Calculated properties

Task: estimate the LAK on r²SCAN geometries result for an O atom (bonded to 1 In and 3 Zn; to 1 In and 2 Zn without the defect; 2.89 Å from the defect) at interstitial H (charge -1; as a hydroxyl; nearest metals Zn at 2.2 Å, Zn at 2.4 Å, In at 2.8 Å, Ga at 2.9 Å and Zn at 3.1 Å) in amorphous InGaZnO4 (remark: such values missed their lab check; a learned potential made the glass; metals trap two of the electrons, and in HSE06 such forms are almost never as stable as charge +1; includes a lasting rearrangement of the glass; the sign means little, as η is near 1).
Answer: ¹⁷O quadrupole coupling constant (C_Q) 2.22 MHz